{"formula": "WP8O14", "sg": "R-3m", "xc": "r2SCAN", "heat of formation [eV per atom]": -1.84}